1. Ti2TaAl3 (Cmmm), (010) surface, 17.8 Å film: HSE average DOS within approximately ±0.2 eV of the Fermi level 0.463 states/eV per atom
2. Ti2TaSb (P4/mmm): SevenNet-0 (machine-learned potential) wavenumber of the lowest-lying optical phonon at the Brillouin zone centre (negative if imaginary) 93.44 1/cm
3. Hf5CuSb3 (P6_3/mcm): GGA-PBEsol average DOS within approximately ±0.4 eV of the Fermi level 0.547 states/eV per atom
4. CuZnCr4S8 (I-4m2), neutral Cu_Cr, 28-atom cell: OFR2 average DOS within approximately ±0.4 eV of the Fermi level 0.379 states/eV per atom, spin polarization near the Fermi level 59.64 %, M_tot per cell 17.18 Bohr magnetons, highest spin magnetic moment among all atomic sites 2.814 Bohr magnetons
5. Cs4Ti3S14 (C2/c), Nb_Ti (8-fold site), 1 in 6: TASK M_tot per cell 1 Bohr magnetons, highest spin magnetic moment among all atomic sites 0.701 Bohr magnetons
6. Mg3Ni5O8 (R-3m), Cu substituting for Ni (site 1 of 3), 1 in 10: r²SCAN (remark: not the ground state) lattice parameter along the a axis 5.931 Å, c 14.43 Å, mean distance between the dopant and its 6 nearest neighbours 2.128 Å, per-atom volume change ΔV/V0 -0.149 %
7. perovskite strontium hafnium sulfide(100) (Pnma), 7.0 Å film: HISS+SOC E_vac − E_CBM 3.62 eV
8. SrRh2Sn2 (P4/nmm): r²SCAN lattice parameter along the a axis 4.545 Å, c 10.73 Å
9. Rb2Li2ThO4 (C2/m), Ta_Th, 16.7% Ta: LDA calculated max. energy gap near EF 3.422 eV, calculated HOMO-LUMO energy gap ΔEHL 0.000 eV
10. yttrium hexaboride (YB6) (Pm-3m), Sb_Y, 1 in 8: optB86b-vdW average DOS within approximately ±0.4 eV of the Fermi level 0.197 states/eV per atom
11. Pd2Ag7 (P-31m), In_Ag (next to 10 Ag and 2 Pd), 1 in 21: HSE (remark: doubtful: it includes the strain energy of another functional's geometry) energy of substitution -0.37 eV
12. BaTeI(010) (Immm), 16.2 Å film: GGA-PBEsol E_vac − E_VBM 4.71 eV
13. Ga5Al2As7 (Imm2), neutral Va_Al, 28-atom cell: r²SCAN (remark: doubtful: the moment doesn't fit the electron count, so bands are partly filled on this k-mesh) M_tot per cell 0.832 Bohr magnetons, highest spin magnetic moment among all atomic sites 0.199 Bohr magnetons
14. CrMo2Co5 (Cmmm): GGA-PBEsol V/N 11.3 Å³ per atom
15. ordered Zr0.25Ti0.75Se2, neutral Va_Ti in a sheet, 36-atom cell: r²SCAN height difference Δz between the highest and lowest atoms 3.300 Å, average outward displacement of the defect's nearest neighbors 0.057 Å, maximum change in position of a host atom 0.226 Å
16. indium sesquitelluride (In2Te3) (P1): HSE06+D3(BJ) (remark: doubtful: it includes the strain energy of another functional's geometry) E_form -0.29 eV/atom [experimental value: In2Te3 (F-43m): formation enthalpy = -191.7 kJ/mol]
17. LiCdTi2Al2Ga2 (Fmm2): MACE-MPA-0 (machine-learned potential) E_form -0.28 eV/atom
18. TaZn8(100) (I4/mmm), 4.1 Å film: r²SCAN surface energy per unit area 1.21 J m⁻²
19. K16Au4TeCl11 (I4/mmm): LDA highest spin magnetic moment among all atomic sites 0.766 Bohr magnetons
20. CaIrAl6 (P4/mmm): SevenNet-0 (machine-learned potential) Voigt–Reuss–Hill shear modulus 21.22 GPa, VRH-averaged elastic modulus E 58.69 GPa, elastic stiffness c11 122.6 GPa, elastic stiffness c12 54.44 GPa, elastic stiffness c13 71.25 GPa, elastic stiffness c33 115.0 GPa
21. BaZn2Al5(010) (Immm), 11.0 Å film: r²SCAN workfunction 4.00 eV
22. Ga3N2P(11-20) (P3m1), 10.2 Å film: GGA-PBEsol E_vac − E_VBM 4.67 eV
23. Nb5W2Mo5 (C2/m), Ta substituting for Nb (next to 6 Mo, 6 Nb and 2 W), 1 in 15: r2SCAN+SOC average DOS within approximately ±0.4 eV of the Fermi level 0.585 states/eV per atom
24. RhNiAl2, (110) film, about 12 Å thick, with Ga for the outermost Al: r²SCAN workfunction 4.86 eV